r2SCAN gives NiBe3 (I4/mmm) a density of 4.26 g/cm³, an energy above competing phases of 12 meV/atom, a cohesive energy of 4.30 eV/atom and a states at Fermi level of 0.23 per eV per atom.

r2SCAN+rVV10 gives CsNi20Sn4Te8 (Cmmm) a density of 6.84 g/cm³, an energy above competing phases of 21 meV/atom, a cohesive energy of 4.26 eV/atom and a states at Fermi level of 0.51 per eV per atom.

r2SCAN predicts that HgInPSe (Pmn21) has a density of 6.46 g/cm³, an energy above competing phases of 16 meV/atom and a cohesive energy of 2.53 eV/atom.

r2SCAN predicts that BeAlVO4 (Pnma) has a density of 4.07 g/cm³, an energy above competing phases of 12 meV/atom and a cohesive energy of 6.32 eV/atom.

optB86b-vdW predicts that HfTe2 (P63mc) has a density of 7.90 g/cm³, an energy above competing phases of 10 meV/atom and a states at Fermi level of 0.32 per eV per atom.

r2SCAN predicts that Cu2V6O15 (P-1) has a density of 4.20 g/cm³, an energy above competing phases of -7 meV/atom, a cohesive energy of 5.70 eV/atom and a states at Fermi level of 0.16 per eV per atom.

r2SCAN+rVV10 predicts that Sn3GeSe4 (Pmc21) (no spin) has a density of 5.86 g/cm³ and a cohesive energy of 3.54 eV/atom.

r2SCAN gives NiRh3Pt2 (P4/mmm) a density of 15.21 g/cm³, an energy above competing phases of 8 meV/atom, a cohesive energy of 5.44 eV/atom and a states at Fermi level of 1.18 per eV per atom.

r2SCAN predicts that NaTl2Ba(BO3)3 (R3) has a density of 6.22 g/cm³, an energy above competing phases of 47 meV/atom and a cohesive energy of 5.29 eV/atom.

r2SCAN predicts that Bi2Cd3I12 (P-31m) has a density of 5.33 g/cm³, an energy above competing phases of 3 meV/atom and a cohesive energy of 1.98 eV/atom.

r2SCAN gives SrCaYTaO6 (P-1) a density of 6.02 g/cm³, an energy above competing phases of 11 meV/atom and a cohesive energy of 6.76 eV/atom.

r2SCAN predicts that SrLaIn2As3 (P3m1) has a density of 5.55 g/cm³, an energy above competing phases of 33 meV/atom and a cohesive energy of 3.80 eV/atom.